Simulation summary

PET-OMAD-S (machine-learned potential) gives B5N2P2As (I-4m2) a shear modulus (Hill average) of 147.3 GPa, a Young's modulus (Hill average) of 354.6 GPa, an elastic constant C11 of 377.0 GPa, an elastic constant C12 of 69.21 GPa, an elastic constant C13 of 131.5 GPa and an elastic constant C33 of 383.0 GPa.
PET-OMat-S (machine-learned potential) gives ZnCu2Sr2 (Immm) a shear modulus (Hill average) of 14.79 GPa, a Young's modulus (Hill average) of 38.13 GPa, a Poisson's ratio (Hill average) of 0.289, a longitudinal speed of sound in a polycrystal of 3.218 km/s, a transverse speed of sound in a polycrystal of 1.754 km/s and an elastic Debye temperature of 198.2 K.
rVV10 predicts that SiBi4Te7 (P-3m1) has a shear modulus (Hill average) of 21.67 GPa, a Young's modulus (Hill average) of 53.90 GPa, an elastic constant C11 of 70.71 GPa and an elastic constant C12 of 17.32 GPa.
PET-OMat-S (machine-learned potential) gives SrRbCl3 (Pnma) a shear modulus (Hill average) of 8.21 GPa, a Young's modulus (Hill average) of 21.57 GPa, a Poisson's ratio (Hill average) of 0.314, a longitudinal speed of sound in a polycrystal of 3.364 km/s, a transverse speed of sound in a polycrystal of 1.751 km/s and an elastic Debye temperature of 178.9 K.
GFN1-xTB (tight binding) predicts that Si4GeSn3 (P3m1) has a shear modulus (Hill average) of 23.79 GPa, a Young's modulus (Hill average) of 63.71 GPa, an elastic constant C11 of 97.96 GPa, an elastic constant C12 of 49.45 GPa, an elastic constant C13 of 46.07 GPa and an elastic constant C33 of 114.8 GPa.
EAM (force field) gives Al5NiCoTi4 (Pm) (remark: doubtful: it relaxed to a cell whose proportions differ from the given one's by over 8%) a shear modulus (Hill average) of 27.06 GPa, a Young's modulus (Hill average) of 70.99 GPa, a highest zone-centre vibration of the computed cell of 292.8 cm⁻¹, a Poisson's ratio (Hill average) of 0.312, a longitudinal speed of sound in a polycrystal of 4.948 km/s and a transverse speed of sound in a polycrystal of 2.587 km/s.
PET-OMat-S (machine-learned potential) gives Ga13N2 (R-3m) a shear modulus (Hill average) of 29.56 GPa, a Young's modulus (Hill average) of 74.89 GPa, an elastic constant C11 of 106.7 GPa, an elastic constant C12 of 37.41 GPa, an elastic constant C13 of 25.80 GPa and an elastic constant C33 of 93.14 GPa.
PET-OMat-S (machine-learned potential) predicts that GaCu2Y3Mg3 (P-62m) has a shear modulus (Hill average) of 21.03 GPa, a Young's modulus (Hill average) of 56.21 GPa, an elastic constant C11 of 81.53 GPa, an elastic constant C12 of 36.43 GPa, an elastic constant C13 of 53.51 GPa and an elastic constant C33 of 66.24 GPa.
MACE-MPA-0 (machine-learned potential) predicts that Sn2PbK2Se4 (C2/m) has a shear modulus (Hill average) of 6.53 GPa, a Young's modulus (Hill average) of 17.29 GPa, a Poisson's ratio (Hill average) of 0.324, a longitudinal speed of sound in a polycrystal of 2.297 km/s, a transverse speed of sound in a polycrystal of 1.173 km/s and an elastic Debye temperature of 122.5 K.
MACE-MPA-0 (machine-learned potential) predicts that CrSc2C2 (C2/m) has a shear modulus (Hill average) of 71.72 GPa, a Young's modulus (Hill average) of 179.8 GPa, a Poisson's ratio (Hill average) of 0.253, a longitudinal speed of sound in a polycrystal of 7.284 km/s, a transverse speed of sound in a polycrystal of 4.186 km/s and an elastic Debye temperature of 581.9 K.
PET-OMAD-S (machine-learned potential) predicts that V5Ru2 (C2/m) has a shear modulus (Hill average) of 92.33 GPa, a Young's modulus (Hill average) of 243.4 GPa, a Poisson's ratio (Hill average) of 0.318, a longitudinal speed of sound in a polycrystal of 6.428 km/s, a transverse speed of sound in a polycrystal of 3.319 km/s and an elastic Debye temperature of 471.4 K.
MACE-MPA-0 (machine-learned potential) gives Al3CuFe2 (P4/mmm) a shear modulus (Hill average) of 80.16 GPa, a Young's modulus (Hill average) of 203.5 GPa, an elastic constant C11 of 202.9 GPa, an elastic constant C12 of 119.0 GPa, an elastic constant C13 of 117.6 GPa and an elastic constant C33 of 207.7 GPa.
SevenNet-l3i5 (machine-learned potential) gives elpasolite CuNaRb2F6 a shear modulus (Hill average) of 21.91 GPa, a Young's modulus (Hill average) of 56.02 GPa, an elastic constant C11 of 72.69 GPa, an elastic constant C12 of 26.83 GPa, an elastic constant C44 of 21.26 GPa and a Poisson's ratio (Hill average) of 0.278.
PET-MAD-S 1.6 (machine-learned potential) gives ScPtAgIn (F-43m) a shear modulus (Hill average) of 32.50 GPa, a Young's modulus (Hill average) of 89.38 GPa, an elastic constant C11 of 135.4 GPa, an elastic constant C12 of 111.0 GPa, an elastic constant C44 of 61.17 GPa and a Poisson's ratio (Hill average) of 0.375.
SevenNet-l3i5 (machine-learned potential) gives La3SeO3 (R-3) a shear modulus (Hill average) of 35.60 GPa, a Young's modulus (Hill average) of 92.49 GPa, an elastic constant C11 of 128.6 GPa, an elastic constant C12 of 64.72 GPa, an elastic constant C13 of 45.06 GPa and an elastic constant C33 of 125.2 GPa.
PET-OMat-S (machine-learned potential) gives Co4Rh3Ru5Mo4 (Fmm2) a shear modulus (Hill average) of 136.8 GPa, a Young's modulus (Hill average) of 346.8 GPa, a highest zone-centre vibration of the computed cell of 248.8 cm⁻¹, an energy of mixing from MoRu2Co and MoRh2Co in the Pmm2 structure of -9.257 meV/atom, a Poisson's ratio (Hill average) of 0.268 and a longitudinal speed of sound in a polycrystal of 6.236 km/s.